We ran optB88-vdW//rev-vdW-DF2 on the NO-covered Al/Cu-terminated θ-CuAl2(101) surface (simulation cell of 1.41 nm² in the surface plane) (remark: not checked against measurements; the surface itself rearranges; at best metastable in rev-vdW-DF2) and found that its average adsorption energy per adsorbate at a coverage of 2.8 nm⁻² (negative if bound) is -3.20 eV, its average adsorption energy per adsorbate at a coverage of 7.1 nm⁻² (negative if bound) is -2.83 eV and its average adsorption energy per adsorbate at a coverage of 8.5 nm⁻² (negative if bound) is -2.43 eV.

We ran RPBE//rev-vdW-DF2 on an adlayer of CH3 on Ir(100) (1.19 nm² cell) (remark: a forced packing, past saturation) and found that its average adsorption energy per adsorbate at a coverage of 10.9 nm⁻² (negative if bound) is -1.20 eV and its average adsorption energy per adsorbate at a coverage of 11.8 nm⁻² (negative if bound) is -0.98 eV.